Relaxed structures from a DFT study of Zr at the Σ11 (332)[1-10] symmetric tilt grain boundary in fcc Cu

They can include metastable forms and reference structures, such as a clean host or a free molecule. Learned potentials proposed many of the starting structures, and made any amorphous part.

A periodic cell (Cu247Zr), relaxed in r2SCAN with the first 40 atoms held:
248
Lattice="10.1135 0 0 5.0567 11.8591 0 0 0 24.1077" pbc="T T T"
Cu 1.264 0.145 0.593
Cu 3.793 0.145 0.593
Cu 6.321 0.145 0.593
Cu 8.849 0.145 0.593
Cu 2.528 2.314 0.646
Cu 5.057 2.314 0.646
Cu 7.585 2.314 0.646
Cu 10.113 2.314 0.646
Cu 3.793 4.415 1.07
Cu 6.321 4.415 1.07
Cu 8.849 4.415 1.07
Cu 11.377 4.415 1.07
Cu 5.057 6.715 1.414
Cu 7.585 6.715 1.414
Cu 10.113 6.715 1.414
Cu 12.641 6.715 1.414
Cu 6.321 8.959 1.498
Cu 8.849 8.959 1.498
Cu 11.377 8.959 1.498
Cu 13.906 8.959 1.498
Cu 3.793 3.03 22.609
Cu 6.321 3.03 22.609
Cu 8.849 3.03 22.609
Cu 11.377 3.03 22.609
Cu 2.528 0.786 22.694
Cu 5.057 0.786 22.694
Cu 7.585 0.786 22.694
Cu 10.113 0.786 22.694
Cu 6.321 10.344 23.037
Cu 8.849 10.344 23.037
Cu 11.377 10.344 23.037
Cu 13.906 10.344 23.037
Cu 3.793 6.074 23.515
Cu 6.321 6.074 23.515
Cu 8.849 6.074 23.515
Cu 11.377 6.074 23.515
Cu 5.057 8.244 23.462
Cu 7.585 8.244 23.462
Cu 10.113 8.244 23.462
Cu 12.641 8.244 23.462
Cu 5.056 10.942 2.357
Cu 7.585 10.942 2.356
Cu 10.114 10.943 2.357
Cu 12.642 10.943 2.357
Cu 1.264 1.301 2.688
Cu 3.794 1.3 2.694
Cu 6.321 1.302 2.695
Cu 8.847 1.3 2.695
Cu 2.529 3.438 2.976
Cu 5.057 3.444 2.981
Cu 7.584 3.444 2.982
Cu 10.112 3.438 2.975
Cu 3.793 5.642 3.293
Cu 6.321 5.642 3.296
Cu 8.848 5.643 3.292
Cu 11.378 5.638 3.28
Cu 5.059 7.871 3.579
Cu 7.583 7.871 3.578
Cu 10.112 7.872 3.573
Cu 12.643 7.872 3.575
Cu 6.32 9.924 4.173
Cu 8.848 9.923 4.172
Cu 11.377 9.924 4.171
Cu 13.906 9.923 4.173
Cu 2.525 0.216 4.598
Cu 5.056 0.215 4.606
Cu 7.583 0.216 4.606
Cu 10.114 0.216 4.598
Cu 1.263 2.388 4.906
Cu 3.795 2.393 4.913
Cu 6.32 2.397 4.916
Cu 8.845 2.393 4.913
Cu 2.527 4.567 5.187
Cu 5.057 4.578 5.208
Cu 7.584 4.578 5.208
Cu 10.114 4.568 5.187
Cu 3.793 6.771 5.515
Cu 6.322 6.768 5.521
Cu 8.85 6.771 5.515
Cu 11.378 6.766 5.493
Cu 5.057 8.883 6.016
Cu 7.587 8.883 6.015
Cu 10.116 8.883 6.012
Cu 12.64 8.884 6.013
Cu 6.321 10.991 6.518
Cu 8.843 10.994 6.51
Cu 11.377 10.991 6.518
Cu 13.911 10.994 6.511
Cu 2.53 1.317 6.825
Cu 5.06 1.314 6.84
Cu 7.583 1.314 6.84
Cu 10.112 1.317 6.826
Cu 3.798 3.494 7.123
Cu 6.322 3.502 7.132
Cu 8.846 3.494 7.123
Cu 11.378 3.486 7.116
Cu 2.529 5.651 7.39
Cu 5.054 5.683 7.439
Cu 7.588 5.682 7.439
Cu 10.114 5.653 7.39
Cu 11.379 7.819 7.843
Cu 3.794 7.849 7.855
Cu 6.322 7.848 7.854
Cu 8.848 7.849 7.854
Cu 5.063 9.906 8.465
Cu 7.576 9.908 8.464
Cu 10.102 9.911 8.454
Cu 12.654 9.91 8.454
Cu 1.264 0.27 8.742
Cu 3.784 0.268 8.745
Cu 8.858 0.268 8.745
Cu 6.321 0.24 8.767
Cu 5.071 2.437 9.065
Cu 7.572 2.437 9.065
Cu 2.531 2.454 9.053
Cu 10.112 2.454 9.053
Cu 3.821 4.553 9.354
Cu 6.32 4.597 9.361
Cu 8.819 4.552 9.354
Cu 11.377 4.568 9.351
Cu 10.05 6.69 9.588
Cu 12.702 6.69 9.587
Cu 5.072 6.818 9.673
Cu 7.568 6.816 9.673
Cu 3.881 8.825 10.547
Cu 8.762 8.828 10.528
Cu 6.322 8.814 10.569
Cu 5.071 11.086 10.643
Cu 7.574 11.086 10.643
Zr 11.377 8.652 10.688
Cu 10.08 11.096 10.652
Cu 12.679 11.097 10.652
Cu 1.266 1.525 10.975
Cu 3.786 1.532 10.982
Cu 6.322 1.518 11.008
Cu 8.859 1.534 10.982
Cu 2.524 3.627 11.414
Cu 5.057 3.616 11.418
Cu 7.585 3.616 11.418
Cu 10.12 3.627 11.413
Cu 3.795 5.788 11.454
Cu 6.319 5.781 11.463
Cu 8.844 5.785 11.453
Cu 11.377 5.83 11.453
Cu 5.074 9.572 12.714
Cu 7.578 9.57 12.711
Cu 11.381 11.699 12.654
Cu 6.325 11.75 12.657
Cu 8.835 11.751 12.661
Cu 13.928 11.752 12.661
Cu 10.071 9.598 12.833
Cu 12.692 9.6 12.832
Cu 3.78 7.466 13.104
Cu 6.324 7.456 13.116
Cu 8.868 7.465 13.105
Cu 11.381 7.442 13.229
Cu 1.267 2.924 13.549
Cu 2.524 5.164 13.468
Cu 5.054 5.164 13.468
Cu 7.589 5.164 13.468
Cu 10.119 5.165 13.467
Cu 3.795 2.924 13.557
Cu 6.324 2.918 13.561
Cu 8.852 2.923 13.555
Cu 2.527 0.947 14.433
Cu 5.06 0.934 14.421
Cu 7.587 0.934 14.421
Cu 10.121 0.947 14.434
Cu 6.322 10.583 14.762
Cu 8.829 10.602 14.798
Cu 11.38 10.59 14.804
Cu 13.93 10.603 14.798
Cu 5.058 8.43 15.034
Cu 7.587 8.43 15.034
Cu 10.105 8.432 15.088
Cu 12.654 8.433 15.089
Cu 3.791 6.23 15.348
Cu 6.321 6.23 15.348
Cu 8.851 6.229 15.349
Cu 11.378 6.204 15.397
Cu 2.532 3.992 15.634
Cu 5.061 3.996 15.633
Cu 7.586 3.995 15.633
Cu 10.114 3.991 15.634
Cu 3.799 1.945 16.248
Cu 6.323 1.941 16.245
Cu 8.849 1.944 16.249
Cu 1.267 1.947 16.254
Cu 5.068 11.661 16.695
Cu 7.579 11.662 16.694
Cu 10.113 11.656 16.692
Cu 12.647 11.657 16.693
Cu 6.323 9.47 16.977
Cu 8.845 9.471 16.992
Cu 11.38 9.469 17.004
Cu 13.915 9.471 16.993
Cu 5.058 7.284 17.264
Cu 7.585 7.285 17.263
Cu 10.114 7.278 17.283
Cu 12.643 7.278 17.284
Cu 3.795 5.089 17.574
Cu 6.323 5.092 17.572
Cu 8.851 5.088 17.574
Cu 11.38 5.075 17.599
Cu 2.531 2.977 18.09
Cu 5.06 2.98 18.085
Cu 7.584 2.98 18.085
Cu 10.113 2.977 18.089
Cu 1.264 0.875 18.612
Cu 3.793 0.87 18.602
Cu 6.321 0.87 18.603
Cu 8.85 0.87 18.602
Cu 5.059 10.533 18.908
Cu 7.585 10.532 18.907
Cu 10.113 10.532 18.91
Cu 12.645 10.532 18.911
Cu 3.793 8.346 19.195
Cu 6.32 8.347 19.19
Cu 8.848 8.345 19.194
Cu 11.377 8.345 19.203
Cu 5.057 6.166 19.494
Cu 7.585 6.166 19.493
Cu 10.114 6.162 19.501
Cu 12.642 6.162 19.502
Cu 3.794 4.014 19.925
Cu 6.321 4.017 19.923
Cu 8.849 4.014 19.925
Cu 11.378 4.008 19.936
Cu 2.531 1.962 20.54
Cu 5.058 1.963 20.538
Cu 7.584 1.964 20.537
Cu 10.111 1.962 20.541
Cu 6.322 11.584 20.817
Cu 8.85 11.586 20.818
Cu 11.379 11.585 20.817
Cu 13.907 11.586 20.818
Cu 5.057 9.382 21.125
Cu 7.586 9.382 21.125
Cu 10.112 9.383 21.128
Cu 12.643 9.382 21.128
Cu 3.794 7.238 21.413
Cu 6.322 7.239 21.412
Cu 8.85 7.238 21.413
Cu 11.378 7.238 21.417
Cu 2.53 5.018 21.749
Cu 5.057 5.019 21.747
Cu 7.586 5.019 21.746
Cu 10.113 5.019 21.749

A periodic cell (Cu247Zr), relaxed in r2SCAN with the first 40 atoms held:
248
Lattice="10.1135 0 0 5.0567 11.8591 0 0 0 24.1077" pbc="T T T"
Cu 1.264 0.145 0.593
Cu 3.793 0.145 0.593
Cu 6.321 0.145 0.593
Cu 8.849 0.145 0.593
Cu 2.528 2.314 0.646
Cu 5.057 2.314 0.646
Cu 7.585 2.314 0.646
Cu 10.113 2.314 0.646
Cu 3.793 4.415 1.07
Cu 6.321 4.415 1.07
Cu 8.849 4.415 1.07
Cu 11.377 4.415 1.07
Cu 5.057 6.715 1.414
Cu 7.585 6.715 1.414
Cu 10.113 6.715 1.414
Cu 12.641 6.715 1.414
Cu 6.321 8.959 1.498
Cu 8.849 8.959 1.498
Cu 11.377 8.959 1.498
Cu 13.906 8.959 1.498
Cu 3.793 3.03 22.609
Cu 6.321 3.03 22.609
Cu 8.849 3.03 22.609
Cu 11.377 3.03 22.609
Cu 2.528 0.786 22.694
Cu 5.057 0.786 22.694
Cu 7.585 0.786 22.694
Cu 10.113 0.786 22.694
Cu 6.321 10.344 23.037
Cu 8.849 10.344 23.037
Cu 11.377 10.344 23.037
Cu 13.906 10.344 23.037
Cu 3.793 6.074 23.515
Cu 6.321 6.074 23.515
Cu 8.849 6.074 23.515
Cu 11.377 6.074 23.515
Cu 5.057 8.244 23.462
Cu 7.585 8.244 23.462
Cu 10.113 8.244 23.462
Cu 12.641 8.244 23.462
Cu 5.056 10.95 2.362
Cu 10.114 10.947 2.358
Cu 12.642 10.947 2.358
Cu 7.586 10.95 2.362
Cu 1.265 1.304 2.702
Cu 3.792 1.303 2.7
Cu 6.322 1.303 2.696
Cu 8.85 1.303 2.7
Cu 2.528 3.446 2.985
Cu 5.056 3.444 2.982
Cu 7.586 3.444 2.982
Cu 10.114 3.445 2.985
Cu 3.791 5.648 3.292
Cu 6.321 5.648 3.285
Cu 8.852 5.648 3.291
Cu 11.378 5.647 3.292
Cu 5.056 7.885 3.571
Cu 7.587 7.885 3.571
Cu 10.114 7.886 3.569
Cu 12.641 7.886 3.57
Cu 6.32 9.938 4.17
Cu 8.849 9.941 4.177
Cu 11.377 9.94 4.177
Cu 13.904 9.94 4.177
Cu 2.527 0.228 4.624
Cu 5.057 0.226 4.615
Cu 7.583 0.225 4.615
Cu 10.112 0.229 4.622
Cu 1.264 2.405 4.929
Cu 3.79 2.403 4.923
Cu 6.32 2.402 4.917
Cu 8.851 2.403 4.922
Cu 2.526 4.585 5.208
Cu 5.057 4.588 5.194
Cu 7.586 4.588 5.193
Cu 10.116 4.585 5.207
Cu 3.791 6.786 5.504
Cu 6.322 6.783 5.498
Cu 8.854 6.786 5.503
Cu 11.379 6.785 5.504
Cu 5.056 8.903 6.006
Cu 7.587 8.903 6.006
Cu 10.116 8.903 6.01
Cu 12.641 8.904 6.01
Cu 6.321 11.007 6.531
Cu 8.849 11.01 6.542
Cu 11.378 11.008 6.538
Cu 13.907 11.01 6.542
Cu 5.054 1.336 6.846
Cu 7.591 1.336 6.845
Cu 2.528 1.341 6.864
Cu 10.118 1.34 6.862
Cu 3.796 3.524 7.128
Cu 6.325 3.526 7.114
Cu 8.853 3.524 7.127
Cu 11.381 3.515 7.153
Cu 2.527 5.695 7.423
Cu 5.056 5.699 7.41
Cu 7.592 5.699 7.41
Cu 10.12 5.695 7.423
Cu 3.789 7.857 7.834
Cu 6.322 7.851 7.82
Cu 8.856 7.856 7.833
Cu 11.379 7.856 7.837
Cu 5.061 9.893 8.457
Cu 7.581 9.892 8.458
Cu 10.113 9.904 8.469
Cu 12.642 9.904 8.47
Cu 1.266 0.282 8.79
Cu 3.786 0.281 8.78
Cu 6.323 0.287 8.76
Cu 8.86 0.281 8.78
Cu 5.072 2.503 9.045
Cu 7.577 2.503 9.047
Cu 2.541 2.485 9.109
Cu 10.11 2.485 9.108
Cu 6.322 4.646 9.336
Cu 8.844 4.647 9.349
Cu 3.801 4.648 9.35
Cu 11.379 4.62 9.375
Cu 5.063 6.849 9.632
Cu 7.581 6.849 9.632
Cu 10.122 6.831 9.644
Cu 12.635 6.832 9.644
Cu 3.769 8.782 10.534
Cu 8.872 8.782 10.534
Cu 6.32 8.778 10.571
Cu 11.377 8.808 10.553
Cu 5.041 10.98 10.633
Cu 7.604 10.979 10.633
Cu 10.124 11.054 10.633
Cu 12.634 11.053 10.633
Cu 6.327 1.533 10.98
Cu 3.902 1.553 10.982
Cu 8.753 1.555 10.983
Zr 1.272 1.488 11.413
Cu 5.081 3.672 11.396
Cu 7.565 3.671 11.396
Cu 2.587 3.758 11.42
Cu 10.059 3.754 11.419
Cu 6.323 5.842 11.44
Cu 3.826 5.896 11.448
Cu 8.819 5.893 11.448
Cu 11.378 5.874 11.465
Cu 8.814 11.691 12.605
Cu 11.377 11.711 12.628
Cu 13.942 11.691 12.605
Cu 4.99 9.379 12.696
Cu 7.653 9.378 12.695
Cu 10.124 9.534 12.7
Cu 12.632 9.534 12.7
Cu 6.322 11.29 12.75
Cu 3.748 7.401 13.215
Cu 6.319 7.386 13.197
Cu 8.891 7.4 13.214
Cu 11.376 7.459 13.179
Cu 3.774 2.893 13.516
Cu 6.322 2.898 13.548
Cu 8.87 2.895 13.518
Cu 5.056 5.14 13.464
Cu 7.587 5.141 13.464
Cu 2.539 5.189 13.48
Cu 10.104 5.188 13.48
Cu 11.38 3.052 13.696
Cu 2.485 0.906 14.34
Cu 10.155 0.908 14.34
Cu 5.04 0.903 14.381
Cu 7.602 0.904 14.381
Cu 8.833 10.555 14.736
Cu 11.377 10.563 14.74
Cu 13.92 10.557 14.737
Cu 6.32 10.494 14.89
Cu 5.052 8.389 15.084
Cu 7.587 8.389 15.083
Cu 10.114 8.43 15.079
Cu 12.64 8.431 15.079
Cu 3.8 6.197 15.393
Cu 6.32 6.182 15.385
Cu 8.841 6.198 15.393
Cu 11.376 6.218 15.378
Cu 5.055 3.965 15.628
Cu 7.587 3.965 15.627
Cu 2.543 4.009 15.673
Cu 10.101 4.009 15.673
Cu 1.265 1.935 16.21
Cu 3.779 1.915 16.201
Cu 6.321 1.913 16.203
Cu 8.863 1.915 16.2
Cu 5.054 11.65 16.675
Cu 7.589 11.649 16.675
Cu 10.11 11.636 16.652
Cu 12.646 11.637 16.652
Cu 6.322 9.435 17.04
Cu 8.844 9.466 16.987
Cu 11.379 9.467 16.986
Cu 13.914 9.467 16.987
Cu 5.058 7.262 17.297
Cu 7.583 7.262 17.296
Cu 10.111 7.277 17.287
Cu 12.644 7.277 17.288
Cu 3.8 5.074 17.604
Cu 6.322 5.063 17.589
Cu 8.844 5.075 17.603
Cu 11.378 5.083 17.6
Cu 2.53 2.958 18.073
Cu 5.056 2.951 18.061
Cu 7.586 2.951 18.06
Cu 10.112 2.958 18.071
Cu 1.264 0.86 18.587
Cu 3.794 0.856 18.584
Cu 6.32 0.851 18.574
Cu 8.846 0.856 18.584
Cu 5.057 10.53 18.912
Cu 7.586 10.53 18.912
Cu 10.112 10.528 18.897
Cu 12.643 10.528 18.897
Cu 3.793 8.345 19.2
Cu 6.32 8.334 19.22
Cu 8.847 8.344 19.2
Cu 11.376 8.345 19.199
Cu 5.058 6.155 19.513
Cu 7.582 6.155 19.512
Cu 10.112 6.16 19.509
Cu 12.643 6.16 19.509
Cu 3.795 3.996 19.921
Cu 6.321 3.994 19.917
Cu 8.847 3.996 19.92
Cu 11.378 4 19.922
Cu 5.058 1.948 20.526
Cu 7.583 1.947 20.526
Cu 2.529 1.95 20.529
Cu 10.113 1.95 20.528
Cu 6.322 11.585 20.816
Cu 8.851 11.582 20.813
Cu 11.378 11.582 20.808
Cu 13.906 11.582 20.812
Cu 5.056 9.383 21.131
Cu 7.586 9.383 21.131
Cu 10.113 9.384 21.125
Cu 12.642 9.384 21.125
Cu 3.793 7.238 21.417
Cu 6.322 7.237 21.425
Cu 8.85 7.238 21.417
Cu 11.378 7.24 21.418
Cu 2.53 5.013 21.746
Cu 5.058 5.012 21.746
Cu 7.585 5.012 21.745
Cu 10.113 5.013 21.745

A periodic cell (Cu247Zr), relaxed in r2SCAN with the first 40 atoms held:
248
Lattice="10.1135 0 0 5.0567 11.8591 0 0 0 24.1077" pbc="T T T"
Cu 1.264 0.145 0.593
Cu 3.793 0.145 0.593
Cu 6.321 0.145 0.593
Cu 8.849 0.145 0.593
Cu 2.528 2.314 0.646
Cu 5.057 2.314 0.646
Cu 7.585 2.314 0.646
Cu 10.113 2.314 0.646
Cu 3.793 4.415 1.07
Cu 6.321 4.415 1.07
Cu 8.849 4.415 1.07
Cu 11.377 4.415 1.07
Cu 5.057 6.715 1.414
Cu 7.585 6.715 1.414
Cu 10.113 6.715 1.414
Cu 12.641 6.715 1.414
Cu 6.321 8.959 1.498
Cu 8.849 8.959 1.498
Cu 11.377 8.959 1.498
Cu 13.906 8.959 1.498
Cu 3.793 3.03 22.609
Cu 6.321 3.03 22.609
Cu 8.849 3.03 22.609
Cu 11.377 3.03 22.609
Cu 2.528 0.786 22.694
Cu 5.057 0.786 22.694
Cu 7.585 0.786 22.694
Cu 10.113 0.786 22.694
Cu 6.321 10.344 23.037
Cu 8.849 10.344 23.037
Cu 11.377 10.344 23.037
Cu 13.906 10.344 23.037
Cu 3.793 6.074 23.515
Cu 6.321 6.074 23.515
Cu 8.849 6.074 23.515
Cu 11.377 6.074 23.515
Cu 5.057 8.244 23.462
Cu 7.585 8.244 23.462
Cu 10.113 8.244 23.462
Cu 12.641 8.244 23.462
Cu 5.057 10.946 2.354
Cu 7.586 10.944 2.354
Cu 10.114 10.945 2.355
Cu 12.642 10.944 2.355
Cu 1.262 1.294 2.696
Cu 3.794 1.29 2.704
Cu 6.319 1.291 2.704
Cu 8.851 1.294 2.696
Cu 2.531 3.429 2.98
Cu 5.057 3.433 2.983
Cu 7.582 3.429 2.979
Cu 10.113 3.426 2.978
Cu 3.794 5.635 3.287
Cu 6.32 5.635 3.287
Cu 8.85 5.625 3.273
Cu 11.378 5.626 3.273
Cu 5.058 7.875 3.572
Cu 7.586 7.876 3.567
Cu 10.116 7.875 3.553
Cu 12.644 7.877 3.567
Cu 6.321 9.932 4.165
Cu 8.85 9.932 4.164
Cu 11.378 9.933 4.165
Cu 13.907 9.932 4.166
Cu 2.521 0.213 4.613
Cu 5.056 0.205 4.629
Cu 7.592 0.213 4.614
Cu 10.114 0.211 4.62
Cu 1.265 2.38 4.92
Cu 3.794 2.377 4.928
Cu 6.319 2.377 4.929
Cu 8.847 2.38 4.921
Cu 2.532 4.556 5.192
Cu 5.058 4.56 5.203
Cu 7.583 4.556 5.192
Cu 10.113 4.551 5.188
Cu 8.848 6.74 5.456
Cu 11.383 6.739 5.457
Cu 3.794 6.761 5.494
Cu 6.322 6.76 5.494
Cu 5.058 8.896 5.993
Cu 7.582 8.895 5.988
Cu 10.115 8.872 5.974
Cu 12.648 8.895 5.989
Cu 6.309 10.995 6.548
Cu 8.83 10.995 6.547
Cu 11.4 10.995 6.547
Cu 13.918 10.995 6.547
Cu 2.523 1.322 6.86
Cu 5.057 1.293 6.875
Cu 7.592 1.322 6.862
Cu 10.114 1.321 6.858
Cu 3.806 3.479 7.138
Cu 6.312 3.478 7.139
Cu 8.851 3.497 7.131
Cu 11.381 3.497 7.13
Cu 2.559 5.629 7.404
Cu 7.559 5.628 7.404
Cu 10.116 5.647 7.397
Cu 5.059 5.666 7.42
Cu 8.794 7.728 7.716
Cu 11.436 7.726 7.717
Cu 3.814 7.814 7.794
Cu 6.304 7.815 7.795
Cu 7.496 9.849 8.482
Cu 12.738 9.847 8.487
Cu 5.06 9.857 8.519
Zr 10.118 9.769 8.697
Cu 1.258 0.267 8.79
Cu 3.764 0.322 8.814
Cu 6.35 0.325 8.816
Cu 8.856 0.267 8.791
Cu 2.517 2.512 9.083
Cu 5.06 2.5 9.098
Cu 7.602 2.513 9.085
Cu 10.117 2.49 9.074
Cu 3.792 4.645 9.356
Cu 6.324 4.645 9.357
Cu 8.86 4.661 9.351
Cu 11.371 4.661 9.35
Cu 5.057 6.87 9.646
Cu 7.585 6.88 9.627
Cu 10.114 6.919 9.609
Cu 12.643 6.882 9.628
Cu 3.797 8.794 10.66
Cu 6.314 8.795 10.659
Cu 7.62 11.017 10.668
Cu 12.604 11.017 10.668
Cu 5.055 11.062 10.668
Cu 10.113 11.24 10.806
Cu 8.817 8.661 10.877
Cu 11.406 8.658 10.881
Cu 1.268 1.554 10.999
Cu 3.782 1.591 11.038
Cu 6.344 1.591 11.041
Cu 8.86 1.555 11
Cu 2.519 3.693 11.395
Cu 5.06 3.694 11.403
Cu 7.601 3.694 11.396
Cu 10.116 3.691 11.387
Cu 3.788 5.872 11.44
Cu 6.328 5.873 11.44
Cu 8.857 5.896 11.439
Cu 11.372 5.894 11.439
Cu 6.311 11.765 12.661
Cu 8.801 11.79 12.715
Cu 11.421 11.788 12.716
Cu 13.91 11.764 12.661
Cu 5.054 9.597 12.752
Cu 7.565 9.607 12.805
Cu 10.111 9.633 12.811
Cu 12.657 9.605 12.806
Cu 3.784 7.487 13.14
Cu 6.322 7.489 13.14
Cu 8.846 7.477 13.194
Cu 11.372 7.475 13.196
Cu 2.524 5.186 13.449
Cu 5.056 5.189 13.45
Cu 7.587 5.187 13.449
Cu 1.261 2.934 13.515
Cu 3.79 2.928 13.517
Cu 6.324 2.928 13.518
Cu 8.854 2.933 13.514
Cu 10.112 5.184 13.453
Cu 5.055 0.968 14.447
Cu 10.112 0.972 14.44
Cu 2.506 0.977 14.458
Cu 7.605 0.977 14.458
Cu 6.312 10.611 14.789
Cu 8.843 10.608 14.81
Cu 11.379 10.606 14.811
Cu 13.909 10.61 14.789
Cu 5.054 8.446 15.06
Cu 7.578 8.447 15.08
Cu 10.111 8.449 15.092
Cu 12.643 8.446 15.082
Cu 3.789 6.233 15.349
Cu 6.319 6.233 15.349
Cu 8.847 6.223 15.367
Cu 11.375 6.222 15.368
Cu 2.528 3.992 15.609
Cu 5.056 3.993 15.609
Cu 7.585 3.992 15.609
Cu 10.113 3.993 15.614
Cu 1.259 1.96 16.275
Cu 3.791 1.955 16.267
Cu 6.321 1.956 16.267
Cu 8.853 1.96 16.276
Cu 5.056 11.669 16.698
Cu 7.582 11.667 16.703
Cu 10.113 11.668 16.704
Cu 12.644 11.667 16.703
Cu 6.319 9.479 16.995
Cu 8.848 9.478 17.008
Cu 11.379 9.477 17.009
Cu 13.908 9.479 16.995
Cu 5.055 7.285 17.271
Cu 7.584 7.284 17.275
Cu 10.112 7.281 17.282
Cu 12.641 7.284 17.277
Cu 3.793 5.087 17.563
Cu 6.321 5.086 17.562
Cu 8.849 5.083 17.574
Cu 11.379 5.083 17.575
Cu 2.529 2.987 18.097
Cu 5.056 2.986 18.096
Cu 7.582 2.987 18.098
Cu 10.113 2.987 18.105
Cu 1.263 0.877 18.613
Cu 3.791 0.876 18.614
Cu 6.32 0.876 18.614
Cu 8.847 0.877 18.614
Cu 5.056 10.537 18.912
Cu 7.583 10.536 18.917
Cu 10.113 10.537 18.918
Cu 12.643 10.536 18.916
Cu 3.79 8.347 19.196
Cu 6.319 8.347 19.195
Cu 8.847 8.345 19.202
Cu 11.375 8.345 19.202
Cu 5.055 6.163 19.492
Cu 7.583 6.163 19.493
Cu 10.112 6.162 19.499
Cu 12.641 6.164 19.494
Cu 3.792 4.019 19.929
Cu 6.319 4.019 19.928
Cu 8.847 4.017 19.934
Cu 11.378 4.017 19.934
Cu 2.528 1.967 20.543
Cu 5.056 1.967 20.544
Cu 7.582 1.968 20.544
Cu 10.113 1.966 20.544
Cu 6.321 11.587 20.821
Cu 8.849 11.587 20.822
Cu 11.378 11.587 20.822
Cu 13.907 11.587 20.82
Cu 5.057 9.382 21.126
Cu 7.585 9.382 21.129
Cu 10.113 9.382 21.129
Cu 12.642 9.382 21.129
Cu 3.794 7.238 21.412
Cu 6.321 7.237 21.411
Cu 8.849 7.237 21.415
Cu 11.378 7.237 21.415
Cu 2.53 5.02 21.75
Cu 7.584 5.02 21.749
Cu 5.056 5.019 21.75
Cu 10.113 5.018 21.752
